DFT (r2SCAN) run on PtPd2V3 (P4/mmm), [110] axis strained uniaxially by +0.8% finished: mean transverse strain = -0.300 %
DFT (r2SCAN) run on Al5AgTi4 (P4/mmm), [001] axis strained uniaxially by +0.8% finished: mean transverse strain = -0.252 %
DFT (r2SCAN) run on Ni5Co4Mo3 (P4/mmm), [110] axis strained uniaxially by -1.5% finished: mean transverse strain = 0.480 %
DFT (r2SCAN) run on Ga4AuAg2Sr (I4/mmm), [001] axis strained uniaxially by +1.2% finished: mean transverse strain = -0.549 %
DFT (r2SCAN) run on Ti2CoPd2Si4 (P-3m1), +0.8% uniaxial strain along [11-20] finished: mean transverse strain = -0.286 %
hybrid DFT (HSE06) run on In2ZnGeO6 (R3), [0001] axis strained uniaxially by -1.6% finished: mean transverse strain = 0.264 %
DFT (PBEsol) run on Ni6Fe6CoMn3 (I4mm), [001] axis strained uniaxially by -1.5% finished: mean transverse strain = 0.386 %
DFT (PBEsol) run on Rh2NpGe2 (I4/mmm), [001] axis strained uniaxially by +3% finished: mean transverse strain = -0.845 %
DFT (PBEsol) run on Mg2SnF6 (P-62m), [0001] axis strained uniaxially by +0.5% finished: mean transverse strain = -0.125 %
DFT (r2SCAN) run on TiAl3-type Pt3V, [001] axis strained uniaxially by -2% finished: mean transverse strain = 0.707 %
DFT (r2SCAN) run on Ga2InAu2 (P6_3/mmc), [0001] axis strained uniaxially by +1% finished: mean transverse strain = -0.337 %
DFT (PBEsol) run on Co3CuAl3 (R3m), +1.5% uniaxial strain along [0001] (remark: doubtful) finished: mean transverse strain = -0.335 %
DFT (r2SCAN) run on LaNiGa3 (I4mm), +1.5% uniaxial strain along [001] finished: mean transverse strain = -0.517 %
DFT (r2SCAN) run on ZnInF6 (R-3), +1.2% uniaxial strain along [0001] finished: mean transverse strain = -0.772 %
DFT (PBEsol) run on ThCr2Si2-type Co2SmP2, [001] axis strained uniaxially by +1.6% finished: mean transverse strain = -0.395 %
hybrid DFT (HSE06) run on CsBrF6 (R-3m), [0001] axis strained uniaxially by -3% finished: mean transverse strain = 0.918 %
DFT (r2SCAN) run on BiHfCa2O6 (R3), [1-100] axis strained uniaxially by +2% finished: mean transverse strain = -0.688 %
hybrid DFT (HSE06) run on MgHgGe2P4 (I-4), +2.4% uniaxial strain along [001] finished: mean transverse strain = -0.795 %
DFT (r2SCAN) run on La8As4Sb3P (I4/mmm), [001] axis strained uniaxially by +1.5% finished: mean transverse strain = -0.192 %
DFT (r2SCAN) run on SnPdSc (P-62m), [0001] axis strained uniaxially by -2% finished: mean transverse strain = 0.658 %
DFT (r2SCAN) run on famatinite Cu3SbS4 (I-42m), [110] axis strained uniaxially by +1.6% finished: mean transverse strain = -0.517 %
hybrid DFT (HSE06) run on LiAcFeH6 (P3m1), -1% uniaxial strain along [0001] finished: mean transverse strain = 0.235 %
hybrid DFT (HSE06) run on Cd4SSe2Te (P-4m2), -0.5% uniaxial strain along [001] finished: mean transverse strain = 0.181 %
DFT (PBEsol) run on Ir4FeSr2Ge3 (P-4m2), [110] axis strained uniaxially by +0.75% finished: mean transverse strain = -0.241 %
DFT (PBEsol) run on wurtzite CdO, [11-20] axis strained uniaxially by -2% finished: mean transverse strain = 0.911 %
hybrid DFT (HSE06) run on Al2Ga2NP3 (P3m1), [0001] axis strained uniaxially by +1.5% finished: mean transverse strain = -0.216 %
DFT (r2SCAN) run on Ba2Ag4In3Ga (P-4m2), +0.5% uniaxial strain along [110] finished: mean transverse strain = -0.206 %
DFT (r2SCAN) run on AlB2-type HfB2 (P6/mmm), +2% uniaxial strain along [1-100] finished: mean transverse strain = -0.301 %
r2SCAN+D3(BJ) run on MoTiS2Se2 (P3m1), [11-20] axis strained uniaxially by -1.5% finished: mean transverse strain = 0.334 %
DFT (r2SCAN) run on MoTiN (I4_1md), [110] axis strained uniaxially by -1% finished: mean transverse strain = 0.374 %
hybrid DFT (HSE06) run on Zn2HgCdS4 (I-42m), [001] axis strained uniaxially by -2% finished: mean transverse strain = 0.842 %
DFT (PBEsol) run on GdOCl (P4/nmm), +3% uniaxial strain along [001] finished: mean transverse strain = -0.787 %